With r2SCAN, we obtain for RbCaAu$_{2}$As$_{2}$ in P-3m1, trigonal (element: H) a calculated band gap once filled with H of 0.00 eV.